Computed values

compound & space group & case & functional & calculated electronic band gap [eV] \\
\hline
SrYAgSe3 & P21/m & (010) slab, t_film = 8.2 Å & TASK & 2.86 \\